Simulation summary

PBEsol+DMFT gives Al2Ti (P6_3/mmc, #194) a maximum dynamically screened moment of a d shell in the paramagnetic state of 0.133 μB, a largest instantaneous d-shell moment m_inst of 1.654 μB and a quasiparticle mass enhancement of 1.194.
MACE-MPA-0 (machine-learned potential) gives Au2PRbTe4 (I222, #23) a volume of 35.7 Å3/atom.
PET-OMat-S (machine-learned potential) gives CdS2SeZn2 (I-4m2, #119) (external pressure of 1 GPa) a mean κ_lat (T = 300 K) of 12.38 W/(m·K), a lattice thermal conductivity κ⊥ (normal to c) at 300 K of 13.32 W/(m·K) and a mean κ_lat of the monoisotopic crystal at T = 300 K of 12.90 W/(m·K).
PET-OMat-S (machine-learned potential) gives Al4Co3Ru (P4/mmm, #123) a minimum optical phonon frequency ω_min at the Γ point (imaginary modes negative) of 115.0 1/cm.